Calculated properties

formula & case & method & calculated E$_g$ [eV] & experiment \\
\hline
hafnium(IV) oxide & (001) slab, about 13 Å thick, with selenium in place of the outermost oxygen & HSE06@PBE & 3.4 & - \\
B2 AlCo & - & MS2 & 0.0 & band gap = 0 eV (metallic, no gap) \\